First-principles data

a-In-Ga-O (cation ratio In:Ga = 1:1), Ga atom (neighbours O at 1.82, 1.84 and 1.89 Å; H at 1.58 Å; nearest metal Ga at 2.98 Å; 1.58 Å from the defect) at an O vacancy holding two H (charge +2; as one H on metal and a hydroxyl; the missing O was bonded to 2 In and 1 Ga; nearest metals Ga at 1.8 Å, In at 2.3 Å, In at 2.9 Å, In at 3.7 Å and Ga at 3.7 Å)
functional: LAK ΔSCF on r²SCAN geometries
remark: not checked against measurements; a learned potential made the glass; without the cell's charged background, about 0.2 eV higher per unit of positive charge
Ga 2p binding energy relative to the average for gallium in the defect-free film: 0.13 eV

a-Ga-Zn-O (cation ratio Ga:Zn = 1:1), Ga atom (neighbours O at 1.86, 1.87, 1.88, 2.09 and 2.15 Å; nearest metal Zn at 2.90 Å; 2.61 Å from the defect) at interstitial H (charge +1; as a hydroxyl; nearest metals Ga at 2.4 Å, Zn at 2.6 Å, Zn at 2.6 Å, Ga at 2.6 Å and Zn at 2.7 Å)
functional: HSE06 ΔSCF on r²SCAN geometries
remark: not checked against measurements; a learned potential made the glass; without the cell's charged background, about 0.2 eV higher per unit of positive charge
Ga 2p binding energy relative to the average for gallium in the defect-free film: 0.54 eV

amorphous mixed oxide of indium, gallium and zinc in the atomic proportions 5:1:3, Ga atom (neighbours O at 1.89, 1.91, 1.98 and 2.11 Å; H at 1.61 Å; nearest metal In at 2.99 Å; 1.61 Å from the defect) at an O vacancy with one H 3.8 Å away (charge -1; as H on metal; the missing O was bonded to 1 Ga and 2 Zn; the metals nearest to the vacant site are In at 1.6 Å, In at 1.8 Å, Zn at 1.9 Å, Zn at 3.5 Å and In at 3.6 Å)
functional: HSE06 ΔSCF on r²SCAN geometries
remark: not checked against measurements; a learned potential made the glass; it may ionize in a larger cell; metals trap two of the electrons, and in HSE06 such forms are almost never as stable as charge +1; without the cell's charged background, about 0.2 eV higher per unit of positive charge
Ga 2p binding energy relative to the average for gallium in the defect-free film: 0.35 eV

am-Ga2O3, Ga atom (neighbours O at 1.82, 1.82, 1.85, 2.10 and 2.19 Å; nearest metal Ga at 2.94 Å; 2.52 Å from the defect) at interstitial H (charge +1; as a hydroxyl; nearest metals Ga at 2.5 Å, Ga at 2.5 Å, Ga at 2.6 Å, Ga at 2.8 Å and Ga at 2.8 Å)
functional: r²SCAN ΔSCF
remark: not checked against measurements; a learned potential made the glass; without the cell's charged background, about 0.2 eV higher per unit of positive charge
Ga 2p binding energy relative to the average for gallium in the defect-free film: 0.11 eV

sapphire (Al2O3), complex of Ge at the Al position and Ga at the Al position, charge +1, atom: Ga with 6 O at 1.87 to 2.10 Å, part of the defect
functional: r²SCAN ΔSCF
remark: such values missed their lab check, which had only other elements
Ga 2p core-level shift with respect to Ga_Al in the 0 charge state: 0.60 eV
initial-state Ga 2p binding-energy shift with respect to the Ga_Al defect with charge 0: 0.63 eV
final-state contribution to the Ga 2p core-level shift relative to Ga on the Al site in charge state 0: -0.03 eV

amorphous mixed oxide of indium, gallium and zinc in the atomic proportions 1:2:1, Ga atom (with a share of the trapped electrons; neighbours O at 1.82, 1.88 and 1.97 Å; nearest metal Ga at 2.44 Å; 1.87 Å from the defect) at an O vacancy (charge 0; the missing O was bonded to 2 Ga and 1 Zn; nearest metals Ga at 1.6 Å, Ga at 1.9 Å, Zn at 2.6 Å, Ga at 3.0 Å and Ga at 3.1 Å)
functional: HSE06 ΔSCF on r²SCAN geometries
remark: not checked against measurements; a learned potential made the glass
Ga 2p binding energy relative to the average for gallium in the defect-free film: -0.26 eV

amorphous SiO2/amorphous InGaZnO4 heterostructure, Ga atom (bonded to 4 O at 1.81 to 1.95 Å; 3.4 Å from the defect's centre; 3.6 Å into the amorphous InGaZnO4 from the interface) at an O vacancy with 2 N in place of 2 O beside it (charge 0; 1.0 Å into the amorphous InGaZnO4 from the interface) in a stack
functional: HSE06 ΔSCF
remark: atoms' shifts narrowly missed their lab check; one small model of the interface; includes a wider rearrangement of the stack
Ga 2p XPS peak shift toward higher binding energy from the average position inside the amorphous InGaZnO4 before the defect is introduced: -0.03 eV

amorphous mixed oxide of indium, gallium and zinc in the atomic proportions 5:1:6, metal with a share of the trapped electrons at an O vacancy (charge 0)
functional: r²SCAN ΔSCF
remark: not checked against measurements; a learned potential made the glass; some sites may ionize in a larger cell; some sites include a lasting rearrangement of the glass
Ga 2p ⟨ΔEb⟩ over 7 Ga sites (zero at the mean Ga binding energy of the film without defects): -0.44 eV
minimum Ga 2p core-level binding-energy shift over 7 Ga sites (relative to the Ga mean in the defect-free film): -0.90 eV
Ga 2p BE shift vs. the defect-free film's Ga mean (highest of 7 sites occupied by Ga): 0.01 eV
1-standard-deviation spread of the Ga 2p XPS chemical shift over the 7 sites at which that atom is gallium: 0.27 eV
In 3d ⟨ΔEb⟩ over 26 In sites (zero at the mean In binding energy of the film without defects): -0.30 eV
minimum In 3d core-level binding-energy shift over 26 In sites (relative to the In mean in the defect-free film): -0.76 eV

zinc-blende GaP [F-43m], Y on Ga's site, charge 0, atom: Ga with 4 P at 2.36 Å, 5.4 Å from the defect
functional: PBEsol ΔSCF on r²SCAN geometries
remark: such values missed their lab check, which had only other elements; one k-point can split like atoms by about 0.3 eV
Ga 2p core-level shift (CLS) referenced to the ideal bulk crystal: 0.02 eV

GaN/Si3N4 heterostructure formed on the polar surfaces of GaN, Ga atom (bonded to 4 N at 1.92 to 1.93 Å; 1.9 Å from the defect's centre; 1.5 Å into the GaN from the interface at the N face (000-1) of GaN) at an N dangling bond (backed by three Ga) (charge 0; spin moment 1 μB; 1.0 Å into the GaN from the interface at the N face (000-1) of GaN) in a stack
functional: HSE06 ΔSCF
remark: atoms' shifts narrowly missed their lab check; one small model of the interface; the mean of any spin-split line
Ga 2p binding energy shift referenced to the average in the interior of defect-free GaN: 0.28 eV

a-Ga-Zn-O (cation ratio Ga:Zn = 2:1), Ga atom (with a share of the trapped electrons; neighbours O at 1.84, 1.86 and 2.03 Å; nearest metal Ga at 2.37 Å; 1.58 Å from the defect) at an O vacancy (charge 0; the missing O was bonded to 3 Ga; nearest metals Ga at 1.6 Å, Ga at 1.7 Å, Zn at 3.4 Å, Zn at 3.4 Å and Ga at 3.5 Å)
functional: r²SCAN ΔSCF
remark: not checked against measurements; a learned potential made the glass; includes a lasting rearrangement of the glass
Ga 2p binding energy relative to the average for gallium in the defect-free film: -0.29 eV

amorphous Al2O3/amorphous InGaZnO4 heterostructure, Ga atom (bonded to 5 O at 1.86 to 2.00 Å; 2.7 Å from the defect's centre; 0.8 Å into the amorphous InGaZnO4 from the interface) at an O vacancy with added S (charge +6; 2.3 Å into the amorphous InGaZnO4 from the interface) in a stack
functional: HSE06 ΔSCF
remark: atoms' shifts narrowly missed their lab check; one small model of the interface; includes a wider rearrangement of the stack; an unsure alignment; atoms move off their sites; the passivant doesn't stay bonded at the defect
Ga 2p core-level shift (CLS) referenced to the same atom in the defect-free cell: 1.34 eV